Simulation summary

At the DFT-r2SCAN level, Co substituting for Al at the Σ3 (111)[1-10] symmetric tilt grain boundary in CsCl-type NiAl (1.76 at/nm² of solute) shows a minimum Co–Ni separation of 2.32 Å, a minimum Co–Al separation of 2.81 Å, a Bader-analysis charge state of the cobalt solute (negative = electrons gained) of 0.13 e, a normal expansion relative to the clean grain boundary of 0.00 Å and a Co solute magnetic moment of 1.94 Bohr magnetons.